Simulation summary

AgP3O8 [C2/m, monoclinic] | MACE-MPA-0 (machine-learned potential) | energy of formation: -1.90 eV/atom
CoNiAuAgSn4 [Cm] | BEEF-vdW | energy of formation: -0.06 eV/atom